Formula & Space group & Case & Functional & Workfunction [eV] & expt. \\
\hline
Hf2Ga & I4/mcm & (211) slab & DFT (r2SCAN) & 4.21 & - \\
YMg2Pd5 & I4/mmm & (100) slab & DFT (r2SCAN) & 3.89 & - \\
Tl2PdSe2 & Pbam & (110) surface & DFT (r2SCAN) & 3.62 & - \\
Fe3Zn5 & Cmmm & (111) slab & DFT (r2SCAN) & 4.42 & - \\
Zr2Cu & I4/mmm & (107) surface & DFT (r2SCAN) & 3.72 & - \\
Sc3IrZn2 & Cmmm & (110) slab & DFT (r2SCAN) & 3.26 & - \\
La3RhSn & Pnma & (001) slab & DFT (r2SCAN) & 2.48 & - \\
Fe5B2 & Cmmm & (131) slab & DFT (r2SCAN) & 4.38 & - \\
Fe3Al2B2 & Cmmm & (111) slab & DFT (r2SCAN) & 4.75 & - \\
In3O4 & Fd-3m & (311) surface & DFT (r2SCAN) & 4.24 & - \\
Pr6N5 & C2/m & (010) slab & DFT (r2SCAN) & 2.39 & - \\
CaCu4P2 & P21/c & (10-2) slab & DFT (r2SCAN) & 3.98 & - \\
Dy2BC & C2/m & (40-1) slab & DFT (r2SCAN) & 3.14 & - \\
Ca2LaRh & Pnma & (021) slab & DFT (r2SCAN) & 2.64 & - \\
Zr3In & P63/mmc & (10-10) slab & DFT (r2SCAN) & 3.93 & - \\
PtInGe & P4/nmm & (101) surface & DFT (r2SCAN) & 4.39 & - \\
Ca2NiPd2 & Immm & (013) slab, no spin & DFT (r2SCAN) & 3.22 & - \\
hcp Dy & - & (20-21) slab & DFT (r2SCAN) & 3.15 & Dy (P63/mmc): work function = 3.1 eV \\
γ-TiAl & P4/mmm & (101) slab & DFT (r2SCAN) & 4.36 & - \\
Y6FeSb2 & P-62m & (10-10) slab & r²SCAN+rVV10 & 3.13 & - \\
L12 TiRh3 & - & (111) slab & DFT (r2SCAN) & 4.64 & - \\
ZrNiIr & Imma & (013) slab, no spin & DFT (r2SCAN) & 4.27 & - \\
In3Sb2Te & Immm & (101) slab & r²SCAN+rVV10 & 4.57 & - \\
Mn3Si & Pm-3n & (210) slab & DFT (r2SCAN) & 4.30 & - \\